Simulation summary

formula & space group & system & theory & remark & result \\
\hline
GaAlTeS & P3m1 & - & r2SCAN+rVV10 & - & calculated direct gap E$_g$,dir 1.306 eV \\
Ti$_3$Te$_2$ (titanium telluride) & I4/mmm & - & HSE06+D3(BJ) & - & average volume per atom 19.6 Å³/atom \\
YMoO$_4$ (yttrium molybdenum oxide) & C2/c & - & HSE03 & - & highest spin magnetic moment among all atomic sites 0.553 μ_B \\
RbYSe2 & R-3m & on the lattice of RbScSe2 & DD-PBE0 & - & calculated bandgap energy 2.59 eV \\
In$_5$GaAs$_3$P$_3$ & P3m1 & - & r²SCAN & - & electron band mass 0.04 m_0 \\
MgBe$_4$CdTe$_6$ (magnesium beryllium cadmium telluride) & P3 & - & PET-OMat-S (machine-learned potential) & - & transverse sound velocity v$_t$ of the polycrystalline aggregate 2.146 km s⁻¹; elastic Debye temperature θ$_D$ 238.7 K \\
Mg$_2$In$_3$AlO$_8$ (magnesium indium aluminum oxide) & R$\bar{3}$m & - & r²SCAN & - & average volume per atom 12.0 Å³/atom \\
Hf-Ti-Zn-In compound HfTiZnIn & P4mm & +2.4% (001) biaxial strain, out-of-plane dimension fixed & r²SCAN & doubtful: differences from other cells or methods may come from unequal k-meshes, smearings or other settings & minimum optical phonon frequency ω$_{min}$ at the Γ point (imaginary modes negative) 88.57 cm^-1 \\
Zn$_2$Hg$_4$STe$_5$ & P3m1 & - & PET-OMAD-S (machine-learned potential) & - & enthalpy of formation -0.22 eV atom⁻¹ \\
SO2 & P1 & - & N12-SX & - & calculated direct gap E$_g$,dir 4.950 eV \\
La2PdCuGe2 & P-6m2 & +2.4% uniaxial strain along [1-100] & GGA-PBEsol & - & electronic DOS in a window of about ±0.2 eV centered on the Fermi energy 0.718 states/eV per atom; E$_{strained}$ − E$_{unstrained}$ 4.013 meV per atom; uniaxial stress (+ tensile, − compressive) 2.407 GPa \\
NiAlP (nickel aluminum phosphide) & F$\bar{4}$3m & - & GGA-PBEsol & - & enthalpy of formation -0.58 eV atom⁻¹ \\
CsAgMgTe$_2$ (cesium silver magnesium telluride) & I$\bar{4}$m2 & - & PET-OMat-S+D3(BJ) (machine-learned potential) & without LO-TO splitting & ω$_{max}$(Γ) 252 cm^-1 \\
Tl$_3$In$_5$S$_4$ (thallium indium sulfide) & P3m1 & - & HSE & - & Γ-point frequency of the computational cell's topmost phonon branch 210.9 cm^-1; energy of mixing ΔE$_{mix}$ (reference states: In$_2$S and Tl$_2$S, both in space group P$\bar{3}$m1) -10.39 meV per atom \\
Y-La-Ag-Cu compound YLaAgCu & F$\bar{4}$3m & - & r2SCAN+SOC & - & electronic DOS in a window of about ±0.2 eV centered on the Fermi energy 0.674 states/eV per atom \\
CsCl2 & C2/m & - & PBE0 & - & minimum optical phonon frequency ω$_{min}$ at the Γ point (imaginary modes negative) 22.69 cm^-1 \\